Formula; System; Theory; Remark; ΔH_r at 298 K [eV]
reaction 3 Ir(CH2CHCH2)(CO)3(g) + 5 SiH3CH3(g) → Ir3Si5(s) + 3 CH3CHCH2(g) + 5/2 C2H4(g) + 9 CO(g) + 17/2 H2(g); -; CCSD(T) with measured sublimation enthalpies and rev-vdW-DF2's formation energy of the solid; -; 0.33
the reaction TaF5(g) + 5 AlCl3(g) + 5/2 H2(g) → Ta(s) + 5 AlCl2F(g) + 5 HCl(g); -; ωB97M(2) with measured sublimation enthalpies; the same calculation in ωB97M-V missed its lab check; 4.03
reaction RuCl2(CO)3(g) → Ru(s) + Cl2(g) + 3 CO(g); -; CCSD(T) with measured sublimation enthalpies; -; 2.89
the reaction Ir(MeCp)(cod)(g) + 7 N2H4(g) → Ir(s) + 14 HCN(g) + 33/2 H2(g); cod: 1,5-cyclooctadiene; ωB97M-V with measured sublimation enthalpies; this method missed its lab check; 12.35
reaction Mo((CH3)3CN)2(N(CH3)2)2(g) + 8/3 O3(g) → Mo(s) + 2 CH3C(CH2)CH3(g) + 4 CO2(g) + 7 H2(g) + 2 N2(g); -; ωB97M-V with measured sublimation enthalpies; this method missed its lab check; -20.69
reaction Rh(C2H4)2Cp(g) + 49/2 O3(g) → Rh(s) + 9 CO2(g) + 49/2 O2(g) + 13/2 H2O(g); -; ωB97M(2) with measured sublimation enthalpies; the same calculation in ωB97M-V missed its lab check; -99.51
reaction Cu(dmap)2(g) + 2 Al(C2H5)3(g) → CuAl2(s) + Hdmap(g) + CH3N(CH3)CH2C(CH3)O(g) + 6 C2H4(g) + 3 H2(g); Hdmap: 1-dimethylamino-2-propanol, dmap: 1-dimethylamino-2-propoxide; ωB97M-V with measured sublimation enthalpies and rev-vdW-DF2's formation energy of the solid; this method missed its lab check; 4.13
net deposition reaction RhH(PF3)4 (g) + 1⁄3 Si3H8 (g) -> RhSi (s) + 4 PF3 (g) + 11⁄6 H2 (g); -; CCSD(T) with measured sublimation enthalpies and rev-vdW-DF2's formation energy of the solid; -; -0.08
reaction Pt(CH3)3Cp(g) + 1/3 Si3H8(g) → PtSi(s) + CpH(g) + 3/2 C2H4(g) + 7/3 H2(g); -; CCSD(T) with measured sublimation enthalpies and rev-vdW-DF2's formation energy of the solid; -; -1.85
the reaction 2 Ni(EtCp)2(g) + SiCl4(g) + 4 H2(g) → Ni2Si(s) + 4 EtCpH(g) + 4 HCl(g); EtCpH: 1-ethylcyclopentadiene; ωB97M(2) with measured sublimation enthalpies and rev-vdW-DF2's formation energy of the solid; the same calculation in ωB97M-V missed its lab check; 1.72
reaction 3 Mo(PF3)6(g) + 1/3 Si3H8(g) → Mo3Si(s) + 18 PF3(g) + 4/3 H2(g); -; ωB97M-V with measured sublimation enthalpies and rev-vdW-DF2's formation energy of the solid; this method missed its lab check; 5.17
net deposition reaction MoCl4 (g) + 6 SiH2Cl2 (g) -> MoSi2 (s) + 4 SiCl4 (g) + 6 H2 (g); -; ωB97M(2) with measured sublimation enthalpies and rev-vdW-DF2's formation energy of the solid; the same calculation in ωB97M-V missed its lab check; -5.30
reaction WOF4(g) + 5 SiH2Cl2(g) → WSi2(s) + 2 SiF2(g) + SiO(g) + 10 HCl(g); -; ωB97M-V with measured sublimation enthalpies and rev-vdW-DF2's formation energy of the solid; this method missed its lab check; 6.83
reaction Ti(N(CH3)2)2Cl2(g) + 15/4 [AlH(CH3)2]2(g) → Al3Ti(s) + 2 Al(N(CH3)2)(CH3)2(g) + 2 Al(CH3)2Cl(g) + 1/2 AlH2(CH3)(g) + 13/2 CH4(g); -; CCSD(T) with measured sublimation enthalpies and rev-vdW-DF2's formation energy of the solid; -; -2.41
the reaction IrH(PF3)4(g) + SiH4(g) → IrSi(s) + 4 PF3(g) + 5/2 H2(g); -; CCSD(T) with measured sublimation enthalpies and rev-vdW-DF2's formation energy of the solid; -; 0.96
reaction 1/2 [NiCl2]2(g) + 3/4 Si2H6(g) → NiSi(s) + 1/2 SiCl4(g) + 9/4 H2(g); -; ωB97M-V with measured sublimation enthalpies and rev-vdW-DF2's formation energy of the solid; this method missed its lab check; -3.49
reaction 1/2 [NiCl2]2(g) + 5/2 SiH3N(CH3)2(g) → NiSi2(s) + 1/2 SiCl4(g) + 5/2 HN(CH3)2(g) + 5/2 H2(g); -; ωB97M(2) with measured sublimation enthalpies and rev-vdW-DF2's formation energy of the solid; the same calculation in ωB97M-V missed its lab check; -2.50
reaction Ru(EtCp)2(g) + Al(CH3)3(g) → RuAl(s) + 17/7 cyclo[C(CHCH3)CHCHCHCH](g) + 53/14 H2(g); -; ωB97M-V with measured sublimation enthalpies and rev-vdW-DF2's formation energy of the solid; this method missed its lab check; 2.92
the reaction Ti(CH3)Cl3(g) + 21/2 SiH2Cl2(g) → TiSi2(s) + SiCl3CH3(g) + 6 SiHCl3(g) + 3/2 SiCl2(g) + 15/2 H2(g); -; ωB97M(2) with measured sublimation enthalpies and rev-vdW-DF2's formation energy of the solid; the same calculation in ωB97M-V missed its lab check; -0.04
reaction TaBr5(g) + 9/2 SiH3N(CH3)2(g) → TaSi2(s) + 9/2 CH3NCH2(g) + 5/2 SiBr2(g) + 9 H2(g); -; ωB97M(2) with measured sublimation enthalpies and rev-vdW-DF2's formation energy of the solid; the same calculation in ωB97M-V missed its lab check; 8.26